DFT results

WC gives a 2D form of CoCl₂ (+4% uniaxial strain along the shortest lattice vector) a CBM depth below vacuum of 6.10 eV.